DFT results

| crystal | symmetry | case | method | result |
|---|---|---|---|---|
| cubic indium aluminum arsenide (In<sub>3</sub>AlAs<sub>4</sub>) | No. 215 | H<sub>i</sub> center, alloy with ordered site occupancies | r2SCAN+rVV10 | distance from the H atom to its nearest neighbour, As (charge +1) 1.51 Å; distance from the H atom to its nearest neighbour, Al (charge -1) 1.67 Å |
| α-diarsenic tritelluride | No. 12 | H<sub>Te</sub> center, at the 4i position with 3 As nearest neighbours at 2.80 Å on average | HSE | distance from the H atom to its nearest neighbour, As (charge +1) 1.54 Å; displacement of the H atom from the lattice site (charge +1) 1.30 Å; distance from the H atom to its nearest neighbour, As (charge -1) 1.53 Å; displacement of the H atom from the lattice site (charge -1) 1.29 Å |